{"formula": "bare m-ZrO2(001) + 5.6 HF(ads)/nm² in a rearranged geometry", "case": "cell area 1.07 nm²", "xc": "HSE06//r2SCAN+rVV10", "remark": "a rebuilt layer, which a real surface needn't reach", "valence band maximum of the slab's upper half relative to vacuum [eV]": -8.27, "LUMO energy of the top half of the slab with respect to the vacuum level [eV]": -2.48}
{"formula": "Ge(110), with one H on each top Ge atom, after replacing 8.8 H per nm² by Cl", "case": "1.36 nm² cell", "xc": "r2SCAN+rVV10", "remark": "this method missed its lab check on level shifts", "valence band maximum of the slab's upper half relative to vacuum [eV]": -6.25, "LUMO energy of the top half of the slab with respect to the vacuum level [eV]": -5.22}
{"formula": "(11-20) face of 4H-SiC, initially bare, after uptake of 29.8 H per square nanometre", "case": "cell area 1.07 nm²", "xc": "r2SCAN+rVV10", "remark": "a rebuilt layer, which a real surface needn't reach; this method missed its lab check on level shifts", "valence band maximum of the slab's upper half relative to vacuum [eV]": -5.84, "LUMO energy of the top half of the slab with respect to the vacuum level [eV]": -2.32}
{"formula": "fluorinated anatase TiO2(101), with 5.2 terminal F and 5.2 bridging F per nm², after adsorbing 3.4 HF per nm²", "case": "cell area 1.16 nm²", "xc": "HSE06//r2SCAN+rVV10", "remark": "a rebuilt layer, which a real surface needn't reach", "valence band maximum of the slab's upper half relative to vacuum [eV]": -10.31, "LUMO energy of the top half of the slab with respect to the vacuum level [eV]": -6.33}
{"formula": "α-Al2O3(1-102) following HF adsorption on the bare surface to θ = 6.6 nm⁻²", "case": "cell area 1.22 nm²", "xc": "r2SCAN+rVV10", "valence band maximum of the slab's upper half relative to vacuum [eV]": -8.62, "LUMO energy of the top half of the slab with respect to the vacuum level [eV]": -2.79}